Calculated properties

Task: estimate the hybrid DFT (HSE06) result for VFeRuGa in F-43m.
Answer: computed E_gap 0.00 eV

Q: What does r²SCAN+rVV10 give for Fr5AuPoO2 in P4/mmm?
A: The density of states effective mass for electrons is 0.40 m_e, the CB effective density of states at 300 K is 6.4e+18 per cm³, the energy of the next conduction band above the lowest one is 1.27 eV, the valence-band hole effective mass is 2.1 m_e, the density-of-states mass m_d* for holes is 7.7 m_e and the valence-band effective DOS at 300 K is 5.4e+20 per cm³.